Simulation summary

According to r2SCAN, orthorhombic Y-Lu-Au compound YLuAu6 in Pmm2 (-0.75% uniaxial strain along [001]) has a cell volume per atom of 19.4 Å³/atom.
According to MACE-MPA-0 (machine-learned potential), tetragonal Sr-Pd-Cu-Bi compound Sr2Pd3CuBi4 in P-4m2 (-1.6% uniaxial strain along [100]) has a cell volume per atom of 25.8 Å³/atom.
At the PBEsol level, tetragonal Cr-Ni compound CrNi7 in P4/mmm shows a density of states N(E) averaged over approximately E_F ± 0.2 eV of 1.462 states/eV per atom and a spin polarisation in the vicinity of the Fermi level of -27.72 %.
At the PBEsol level, gamma′-AlCo3 (spins parallel) shows a unit-cell edge length a of 3.527 Å, a mass density of 7.715 g/cm^3 and an average nearest-neighbour interatomic distance of 2.494 Å.
At the optB88-vdW level, Th3P4-type La3Te4 (-2% uniaxial strain along [110]) shows a density of states N(E) averaged over approximately E_F ± 0.4 eV of 0.851 states/eV per atom.
At the r2SCAN level, tetragonal Zr-Au compound Zr5Au3 in P4/mmm (remark: without LO-TO splitting) shows an ω_max(Γ) of 211 cm^-1.
At the WC level, cubic lithium hafnium iridium germanide (LiHfIrGe) in F-43m shows an elastic tensor component C44 of 107.6 GPa, a Poisson's ratio (Voigt–Reuss–Hill average) of 0.305, a longitudinal wave speed c_L in a polycrystal of 4.596 km s⁻¹, a transverse sound velocity v_t of the polycrystalline aggregate of 2.436 km s⁻¹ and a Debye temperature from elastic constants of 328.9 K.
At the PET-OMat-S (machine-learned potential) level, trigonal Pb2H3Cl in P-3m1 shows a minimum optical phonon frequency ω_min at the Γ point (imaginary modes negative) of -489.8 cm^-1.
At the optB88-vdW level, monoclinic C12H12S4 in P2_1/c (at 4 GPa) shows a conduction-band effective mass of 5.96 m0.
According to PBEsol, trigonal molybdenum iron gallium carbide (MoFeGaC) in P-3m1 has a cell volume per atom of 11.7 Å³/atom.
At the r2SCAN level, orthorhombic Al3B4P5As2 in Imm2 (-0.75% biaxial strain in the (010) plane) shows a unit-cell edge length a of 3.464 Å, a b-axis lattice constant of 3.514 Å, a cell length c of 35.80 Å, a mass density of 3.268 g/cm^3, an average nearest-neighbour interatomic distance of 2.139 Å and a minimum first-shell coordination distance d_min of Al of 2.283 Å.
According to HSE12s, cubic copper indium chromium selenide (CuInCr4Se8) in F-43m (spins up-up-down-down) has a net magnetic moment μ of 0.00 μB per atom.
At the LC-ωPBE level, AsTe2 in C2/m (-3% uniaxial strain along [100]) (remark: doubtful: the k-points may have missed a band edge, or a crossing of bands) shows a theoretical E_g of 5.54 eV.
According to PET-MAD-S 1.6 (machine-learned potential), monoclinic scandium sodium indium selenide (Sc2NaInSe4) in P2/m has a shear modulus (VRH average) of 29.96 GPa, a Young's modulus E in the Hill approximation of 72.20 GPa, a Poisson's ratio (Voigt–Reuss–Hill average) of 0.205, a longitudinal wave speed c_L in a polycrystal of 4.177 km s⁻¹, a transverse sound velocity v_t of the polycrystalline aggregate of 2.545 km s⁻¹ and a Debye temperature from elastic constants of 288.6 K.
According to PBEsol, orthorhombic manganese iron carbide (Mn5FeC2) in Pmn2_1 has a cell volume per atom of 8.8 Å³/atom.
According to PBEsol, BaTiSn2O6 in P4mm (on the lattice of BaZrSn2O6) has an average nearest-neighbour interatomic distance of 2.128 Å and a ⟨d⟩ from the Ti site to its 6 NNs of 2.069 Å.
According to HSE06, orthorhombic GaInPAs in P222_1 has a cell volume per atom of 24.2 Å³/atom.
At the PET-OMAD-S (machine-learned potential) level, monoclinic Mg2Cd2TeSe3 in Cm shows a cell volume per atom of 28.7 Å³/atom.
At the MACE-MPA-0+D3(BJ) (machine-learned potential) level, beta-Bi2O3 (+0.5% uniaxial strain along [110]) shows a ΔE vs. the undeformed cell of 0.088 meV/atom and a uniaxial tensile stress (negative in compression) of 0.319 GPa.
According to DD-r2SCANH, CBrN in Pmmn (at 1.5 GPa) has a theoretical E_g (direct) of 8.202 eV.
At the r2SCAN level, orthorhombic La5As4Sb in Immm shows a heat of formation of -1.78 eV atom⁻¹.
According to HSE06, tetragonal Ta-Mo compound Ta8Mo in I4/mmm has a heat of formation of -0.05 eV atom⁻¹.
At the MACE-MPA-0 (machine-learned potential) level, cubic sodium lead rhodium hydride (NaPbRhH6) in F-43m shows a cell volume per atom of 11.5 Å³/atom.
According to r2SCAN, orthorhombic Ta-Nb-Au compound TaNb6Au in Amm2 has a unit-cell edge length a of 3.364 Å, a b-axis lattice constant of 9.227 Å, a cell length c of 9.214 Å, a mass density of 10.86 g/cm^3 and an average nearest-neighbour interatomic distance of 2.828 Å.